DFT results

* gold silver indium germanide AuAg9InGe (space group Pm, no. 6): r2SCAN (remark: doubtful: it includes the strain energy of another functional's geometry) enthalpy of formation 0.0 eV per atom
* TiSiC2 (space group R3m, no. 160): optB88-vdW theoretical bandgap energy 1.3 eV
* Ti3SiO8 (space group C2/m, no. 12): HSE06 theoretical lowest direct bandgap 2.946 eV
* niobium molybdenum nitride NbMoN2 (space group P-6m2, no. 187): PW91 DOS within ~0.2 eV of EF 0.456 states/eV per atom, ⟨vF⟩ 4.783 10⁵ m/s
* In2SeS, sheet, -1.2% biaxial strain in its plane: PET-MAD-S 1.6 (machine-learned potential) (remark: without LO-TO splitting) maximum zone-center phonon frequency (no LO-TO splitting) 290 cm-1
* Mo12Pt2AgAl intermetallic (space group P2/m, no. 10), -3% biaxial strain in the (010) plane, other dimensions held: LDA DOS within ~0.4 eV of EF 0.769 states/eV per atom
* HfSiC2 (space group R3m, no. 160), +3.38% shear strain between [11-20] and [1-100]: LDA (remark: without LO-TO splitting) maximum zone-center phonon frequency (no LO-TO splitting) 791 cm-1
* La4CoZn intermetallic (space group F-43m, no. 216): PBE mean atomic volume 28 A^3/atom
* ordered In0.75Sc0.25N (space group Pc, no. 7), on the lattice of In3AlN4: PBEsol theoretical bandgap energy 1.0 eV
* Al8N5P3 (space group P3m1, no. 156): r2SCAN DOS within ~0.4 eV of EF 0.040 states/eV per atom
* Sr2HfTiO6 (space group Amm2), -2.4% biaxial strain in the (010) plane: PBEsol electron effective mass m* 1.34 m0
* Y3GeF5 (space group P-62m): PET-MAD-S 1.6 (machine-learned potential) lowest optical-branch frequency at the BZ center (negative for an imaginary mode) 83.83 cm-1